crystal	symmetry	system	functional	remark	result
BaSr2MgSi2O8	P-3m1, #164	-	evGW0	-	calculated bandgap 8.25 eV
NbMo6	R-3m	(11-23) surface	DFT (r2SCAN)	-	vacuum work function 4.01 eV
SrCa3La2Sb2O12	P1	-	r2SCANh	-	total magnetic moment per atom 0.00 μB per atom
Ba2Rh3	P-3m1	-	DFT (PBEsol)	-	bulk modulus 22 GPa
Ti2MoIn	P4/mmm, #123	-	DFT (r2SCAN)	-	r2SCAN square-wire resistivity ρ (w = 8 nm, T = 300 K, any SOC correction included) 50.8 μΩ cm; Drude transport lifetime τtr at T = 300 K 10.0 fs; Ziman resistivity ρe-ph at T = 77 K (r²SCAN plus SOC correction, if any) 4.72 μΩ cm; Drude plasma frequency calculated with r2SCAN 3.72 eV; relative increase in electron-phonon resistivity with temperature at 300 K in r²SCAN (spin-orbit correction included, if any) 0.372 % per K; r2SCAN electrical resistivity anisotropy ratio (max/min, including any SOC correction) 1.16
HgSnS3	P21/m	-	hybrid DFT (HSE06)	-	calculated bandgap 1.23 eV
CdSiAsP	Cc	-	DFT (r2SCAN)	-	theoretical density 4.54 g/cm3; energy relative to competing phases 3 meV per atom; atomization energy per atom 3.24 eV per atom
Cd4Te3S	R3m, #160	-	DFT (r2SCAN)	-	shear modulus G 14 GPa; elastic modulus (E) 39 GPa
tsumoite (BiTe)	-	-	r2SCAN+D4	-	bulk modulus 29 GPa
La2InSi2	Pbam	-	phonons alone in r2SCAN, at 300 K	-	electronic mean free path ℓ at T = 300 K from r²SCAN, with any spin–orbit coupling correction included 6.2 nm; intrinsic (phonon-limited) resistivity ρ at 300 K 58.78 μΩ cm
LiTa3O8	C2/c	-	MPB, on r2SCAN with the gap of HSE06	-	smallest distance between the centers of two waveguides for 633 nm light 930 nm
BaZn2O3	Immm, #71	-	r2SCAN+rVV10	-	shear modulus G 58 GPa; elastic modulus (E) 152 GPa
LiMnVO4	Cmcm, #63	-	hybrid DFT (HSE06)	without scattering by spins	lattice contribution to the a-axis thermal conductivity at 300 K (HSE06 + BTE) 4.89 W/(m·K); phononic thermal conductivity κph parallel to the crystallographic b axis at 300 K from the BTE at the HSE06 level 4.50 W/(m·K); component of the lattice thermal conductivity tensor along c at 300 K (DFT-HSE06, BTE) 5.61 W/(m·K); direction-averaged LTC in the isotopically pure limit at 300 K (phonon BTE at the HSE06 level) 5.01 W/(m·K); largest principal value of the lattice thermal conductivity tensor at 300 K (HSE06, phonon BTE) 5.61 W/(m·K)
Ba2S3	I41md, #109	(1 0 0) slab	r2SCAN+rVV10	-	γ_surf 0.47 J m⁻²
AgGaSnS4	I-4	-	r2SCANh	-	total (electronic + ionic) dielectric constant 8.6
Mg5NiPt6	Immm, #71	(1 0 1) slab	DFT (r2SCAN)	-	γ_surf 1.79 J m⁻²
MnFeAl	P4/nmm, #129	-	DFT (r2SCAN)	-	shear modulus G 58 GPa; elastic modulus (E) 148 GPa
Ca5Sn3O	I4/mcm, #140	(1 1 2) slab	DFT (r2SCAN)	-	vacuum work function 2.86 eV
RaGa4O7	Pnma, #62	-	hybrid DFT (HSE06)	-	calculated direct band gap 4.47 eV; calculated band gap including spin-orbit coupling 4.44 eV
Ge2Te3	R-3	-	rev-vdW-DF2	-	average volume per atom 32.8 Å^3/atom
Zr4GeSb7	Pm	-	DFT (r2SCAN)	-	average volume per atom 23.5 Å^3/atom
InRuO4	P21/c, #14	-	Meep, on r2SCAN with the gap of HSE06	-	wire-grid extinction ratio (ER) at λ = 365 nm 16.8 dB; wire-grid transmittance T at λ = 365 nm 72 %
double perovskite Nd2ZnIrO6	-	-	Meep, on r2SCAN with the gap of HSE06	-	dense L/S contrast of the mask 99.7 %; best focus (BF) difference between two pitches on the photomask 15.2 nm
ZnGeAsP	I212121	-	r2SCAN+rVV10	-	shear modulus G 49 GPa; elastic modulus (E) 123 GPa
Ti2CN	R-3m, #166	spin-orbit: if heavy	r2SCAN with the coupling to phonons	-	r2SCAN electronic specific heat coefficient γ, including any spin-orbit correction 4.51 mJ/(mol K²)
YCo2Ge2	I4/mmm	-	DFT (r2SCAN)	-	calculated bandgap 0.00 eV
Al2SiSe	I-42d	-	rev-vdW-DF2	-	total magnetic moment per atom 0.00 μB per atom
Ca3SnTe4	P4/mmm, #123	-	PBEsol, with the gap widened to HSE06's	-	electronic part of the relative permittivity after widening the bandgap to that of HSE06 13.0; static permittivity εs (HSE06-corrected band gap) 321.9
MgHgZn2Se4	I-4, #82	-	DFT (r2SCAN)	-	shear modulus G 21 GPa; elastic modulus (E) 57 GPa
ZnBe3Se4	R3m	(11-20) surface	DFT (r2SCAN)	-	γ_surf 0.44 J m⁻²
AlS	R3m	-	r2SCAN+D4	-	calculated offset of the lowest direct gap above the band gap Eg in a free-standing single layer 0.68 eV; ionisation energy of a free-standing layer 6.39 eV; vacuum level difference across the freestanding monolayer 0.00 eV; calculated bulk-to-monolayer band-gap widening 0.58 eV; net magnetic moment per unit area of a freestanding monolayer 0 μB per nm²
Y2ZrO5	Pnma, #62	-	DFT (r2SCAN)	without LO-TO splitting	highest optical phonon frequency at Γ 660 cm-1